DFT results

interstitially incorporated K in amorphous Al2SiO5, Fermi level at mid-gap by r2SCAN meta-GGA (remark: not checked against measurements; a learned potential made the glass) -> equilibrium charge state 1 e
the second transition state in the aqueous cleavage of the Si-N bond of SiF3-N(SiH3)2 (a cluster model of silicon nitride) by HF with H3O⁺, 3 further explicit waters, etchant at 1 mol/L, its parts already together, associative path; at this point: H transfer by ωB97M-V/SMD//B3LYP-D4 -> Si(central)–N(leaving) Wiberg index 0.62, IAO-derived charge of the silicon center 2.02 e, charge of the departing N atom in the intrinsic atomic orbital basis -1.22 e
single gas-phase pair of neutral Al and Ar atoms, lowest electronic state found by scalar-relativistic r2SCAN -> HOMO level at 1.5 Å separation -2.55 eV, HOMO level at 1.6 Å separation -2.62 eV, HOMO level at 1.8 Å separation -2.74 eV, HOMO level at 2 Å separation -2.84 eV, HOMO level at 2.2 Å separation -2.92 eV, HOMO level at 2.4 Å separation -3.00 eV
amorphous SiO2 surface bearing 4.1 OH groups per nm², reaction O-H* + GeH4 → O-GeH3* + H2, 1.45 nm² cell, gas at 10 Pa by transition-state theory on HSE06-D3(BJ)//r2SCAN+rVV10 (remark: r2SCAN+rVV10 missed its lab check on sticking probabilities; one patch of a glass that a learned potential made; the adsorbed and transition states count from slightly different forms of the surface; the slab has a lower form) -> base-10 logarithm of the per-site net rate in s⁻¹ at 150 °C, assuming no competing reactions -16.0, base-10 logarithm of the per-site net rate in s⁻¹ at 250 °C, assuming no competing reactions -12.7, base-10 logarithm of the per-site net rate in s⁻¹ at 350 °C, assuming no competing reactions -10.5, base-10 logarithm of the per-site net rate in s⁻¹ at 450 °C, assuming no competing reactions -8.8